compound; symmetry; system; theory; remark; net magnetization [μB/atom]
lithium manganese oxide Li6Mn2O7; C2/m, #12; -; r²SCAN; -; 0.00
intermetallic Fe2RuNi2; I4mm, #107; using the Fe2CoNi2 cell parameters; GGA-PBEsol; doubtful; 0.97